DFT results

Formula; Symmetry; System; Method; Result
RuSi2; Fm-3m, #225; on the lattice of CoSi2; DFT (LDA); "N(E) within ~0.2 eV of EF 0.571 states/eV per atom; average electron speed at the Fermi level 6.734 10⁵ m/s"
FePd2Co2; R3m, #160; -; revTPSS; "N(E) within ~0.2 eV of EF 0.932 states/eV per atom; spin polarization near EF -62.11 %; maximum site-projected spin moment 2.771 μ_B"
PbHg4S5; Imm2; +2% biaxial strain in the (100) plane, other dimensions held; DFT-PBE; electron band mass 0.56 m_e
TiVSi; F-43m, #216; -; DFT (r2SCAN); magnetic moment 1.45 μB per atom
NbTa2Si6; C222, #21; +2% biaxial strain in the (001) plane; DFT-PBE; "N(E) within ~0.2 eV of EF 0.337 states/eV per atom; energy relative to the unstrained structure 13.75 meV per atom; average in-plane normal stress (+ tensile, − compressive) 7.316 GPa"
Ga2CaP2; P63/mmc, #194; at 3 GPa; DFT-PBE; wavenumber of the lowest-lying optical phonon at the Brillouin zone centre (negative if imaginary) 54.23 cm^-1
hexagonal LaCl3; P63/m, #176; -1.6% biaxial strain in the (0001) plane; DFT (LDA); "energy relative to the unstrained structure 2.024 meV per atom; average in-plane normal stress (+ tensile, − compressive) -0.812 GPa"
In3Cu2; C2/m, #12; -; DFT-PBEsol; V/N 18.9 Å³/atom
TiS2; -; atomically thin sheet; DFT-PBEsol; wavenumber of the lowest-lying optical phonon at the Brillouin zone centre (negative if imaginary) 159.8 cm^-1
Zn2BeO3; Imm2, #44; -; DFT-PBE; V/N 10.3 Å³/atom
CoNiCu; P3m1; -; EAM (force field); V/N 11.3 Å³/atom
BiSnSbTe4; -; atomically thin sheet, +1% uniaxial strain in its plane, at right angles to a shortest lattice vector; DFT (LDA); harmonic mean of the directional hole effective masses 0.690 m_e
hcp Cd; -; -; DFT-PBEsol; "ρλ figure of merit for basal-plane transport 12.54 10⁻¹⁶ Ω m²; ρλ product along [001] 10.88 10⁻¹⁶ Ω m²"
NiPtZr2Ge2; P-4m2, #115; -; DFT (r2SCAN); harmonic mean of the directional hole effective masses 0.456 m_e
Ga4ScYN6; Cm, #8; +1.6% biaxial strain in the (100) plane; DFT (LDA); electron band mass 0.42 m_e
WSiAs; P4/nmm, #129; -; DFT (r2SCAN); "N(E) within ~0.2 eV of EF 0.474 states/eV per atom; polycrystalline shear modulus in the Voigt-Reuss-Hill approximation 86.20 GPa; Young's modulus (Voigt–Reuss–Hill average) 222.6 GPa; elastic constant C11 247.0 GPa; elastic constant C12 154.2 GPa; elastic constant C13 127.1 GPa"
Pb4SSe3; P4/mmm; -; r2SCAN+rVV10; V/N 28.4 Å³/atom
Sn2GeSe3; P-3m1, #164; -1.5% biaxial strain in the (0001) plane; rev-vdW-DF2; V/N 26.2 Å³/atom
zinc-blende MnN; -; -2% biaxial strain in the (110) plane; DFT-PBEsol; wavenumber of the lowest-lying optical phonon at the Brillouin zone centre (negative if imaginary) 508.3 cm^-1
ZrHfSr2O6; I4/m, #87; +1.6% biaxial strain in the (001) plane; DFT (LDA); "energy relative to the unstrained structure 6.704 meV per atom; average in-plane normal stress (+ tensile, − compressive) 4.930 GPa"
MoW2O9; P-3m1, #164; -1.5% uniaxial strain along [0001]; DFT (r2SCAN); average Poisson strain 0.554 %
Ga2InB2As5; I-4m2, #119; on the lattice of InGa2B2P5; LAK; calculated minimum direct band gap 0.690 eV
Hg3MgS4; Pm, #6; -; MACE-MPA-0 (machine-learned potential); wavenumber of the lowest-lying optical phonon at the Brillouin zone centre (negative if imaginary) 23.11 cm^-1
W3VSi5; Imm2; -; DFT-PBE; V/N 13.9 Å³/atom
GeSi3O8; Cmmm, #65; -1.5% biaxial strain in the (001) plane; HSE06@PBE; calculated band-gap energy 6.14 eV
MoWNb2Se8; Imm2, #44; -; GFN1-xTB (tight binding); N(E) within ~0.4 eV of EF 0.550 states/eV per atom
ZrGeSiO6; P2, #3; -; hybrid DFT (HSE06); calculated minimum direct band gap 6.223 eV
SnVSe4; -; atomically thin sheet; DFT (LDA); "average nearest-neighbor distance ⟨dNN⟩ 2.495 Å; vertical distance between the top and bottom atoms 3.119 Å; unit-cell edge length a 3.403 Å; lattice parameter b 6.570 Å; mean distance d_avg of the 6 nearest atoms from the V site 2.464 Å"
Bi2Se; P-3m1, #164; +2.4% biaxial strain in the (10-10) plane; GFN1-xTB (tight binding); "energy relative to the unstrained structure -16.00 meV per atom; average in-plane normal stress (+ tensile, − compressive) 1.682 GPa"
Al2InScAs4; P4/mmm, #123; -; PET-OMAD-S (machine-learned potential); heat of formation -0.40 eV per atom
ZnMgO2; P3m1, #156; +3% uniaxial strain along [11-20]; MACE-MPA-0 (machine-learned potential); "energy relative to the unstrained structure 3.896 meV per atom; longitudinal stress in uniaxial tension (+) or compression (−) 3.305 GPa"
Ga7PSb6; R3m, #160; -; DFT (r2SCAN); "theoretical density 5.374 g/cm3; average nearest-neighbor distance ⟨dNN⟩ 2.588 Å; unit-cell edge length a 4.274 Å; unit-cell parameter c 73.23 Å; mean distance d_avg of the 4 nearest atoms from the P site 2.506 Å"